According to HSE06 ΔSCF on r2SCAN+rVV10 geometries, a surface Hf atom (bonded to 7 O; 2.0 Å below the adsorbate-free surface's top heavy atom) beside reacted HCl (split into Cl (on Hf) and H (on O)) on HfO$_2$($\bar{1}$11) (monoclinic, hydroxylated, 2.3 terminal OH + 2.3 bridging OH + 2.3 H$_2$O per nm²) (adsorbed at an areal density of 0.76/nm²) (remark: its lab check passed, but had no case like this; its calibration, in a metal, may not carry over; other products may be lower; less sure for a transition metal in a compound) has a Hf 4f7/2 core-level binding energy (CLBE, from the surface's pre-adsorption vacuum level, aligned to one measured peak) of 21.11 eV.